a collision-limit estimate on PBE0-D3(BJ) predicts that the gas-phase reaction [ZnH(OH)]2 → 2 ZnH(OH) (remark: not checked against measurements) has a log10 of an upper bound on the high-pressure rate constant in s⁻¹ (200 °C) of 1.4, a log10 of an upper bound on the high-pressure rate constant in s⁻¹ (300 °C) of 4.2 and a log10 of an upper bound on the high-pressure rate constant in s⁻¹ (400 °C) of 6.1.
ωB97M-V//r²SCAN+rVV10 gives the reaction O-Hf(NMe2)3* + O → O-Hf(NMe2)2(NMeCH2)* + OH (hydrogen abstraction by a radical; following O-H* + Hf(NMe2)4 → O-Hf(NMe2)3* + HNMe2; the grafted Hf is bonded to two O of the surface) on hydroxylated monoclinic HfO2(-111), with 2.3 terminal OH and 2.3 bridging OH per nm² (1.31 nm² cell) (remark: not checked against measurements) a reaction energy (from the separated reactants to the separated products) of -0.54 eV and a reaction energy (from the separated reactants to the separated products, at the best site found) of -0.68 eV.
ωB97M-V//ωB97X-D3(BJ) predicts that dissociative electron attachment to gas-phase GaCl₂Br yielding Cl⁻ and GaClBr (remark: not checked against measurements) has a thermochemical threshold energy at 0 K of 0.48 eV.
transition-state theory on r²SCAN+rVV10 gives Mo(CO)6 adsorbed on a full inhibitor layer of benzotriazole (bound by benzotriazole + OH* → C6H4N3* + H2O; 2.1 per nm²) on amorphous SiO₂ film surface with an areal OH density of 4.1/nm² (1.45 nm² cell, gas at 10 Pa) (remark: not checked against measurements; one patch of a glass that a learned potential made; the slab has a lower form; with estimated vibrations) a log10 of the equilibrium fractional coverage by the intact molecule, ignoring reactions (250 °C) of -6.7.
DFT (r2SCAN) gives a free-standing 3.01 nm thick (111) film of RhAl (space group Pm-3m) (35 atomic layers, both faces Al-terminated) a density of states at the Fermi level of 0.225 states/(eV atom).
r²SCAN+rVV10 predicts that monoclinic (P21/c) Hf0.5Zr0.5O2 with uncompensated vacancies on 1.56% of the O sites (clamped to the polar phase's (001) plane at +2% biaxial strain, in its own lowest orientation, one quasi-random Hf16Zr16O63 cell) has a mean Bader charge of Hf of 2.72 e, a mean Bader charge of Zr of 2.61 e and a mean Bader charge of O of -1.35 e.
HSE06 on r²SCAN geometries predicts that an O atom (bonded to 1 In, 1 Ga and 1 Zn; 3.66 Å from the defect) at an O vacancy (charge 0; the missing O was bonded to 2 In, 1 Ga and 1 Zn; nearest metals Ga at 1.5 Å, Zn at 1.8 Å, In at 2.0 Å, In at 2.5 Å and Zn at 3.3 Å) in non-crystalline InGaZnO₄ formed by cooling at 3 kelvin per picosecond (remark: such values missed their lab check; a learned potential made the glass; the sign means little, as η is near 1) has a quadrupole coupling C_Q of ¹⁷O of -3.37 MHz.
transition-state theory on HSE06-D3(BJ)//r²SCAN+rVV10 predicts that the etch step (*Si)2(*SiH)GeF + HF(g) + H2O(g) → (*Si)(*SiH)GeF2 + *SiH + H2O(g) (HF breaking the Ge-Si back bond, with H2O as the proton's relay; Ge in place of the reacting Si atom) on Si(100)-(2×1):H with one H on each dimer atom (1.18 nm² cell) (remark: r2SCAN+rVV10 missed its lab check on barriers) has a log10 of the rate constant of crossing the barrier in s⁻¹ (from the adsorbed state, 25 °C) of -20.1, a log10 of the rate constant of crossing the barrier in s⁻¹ (from the adsorbed state, 250 °C) of -6.5 and a log10 of the rate constant of crossing the barrier in s⁻¹ (from the adsorbed state, 600 °C) of 0.8.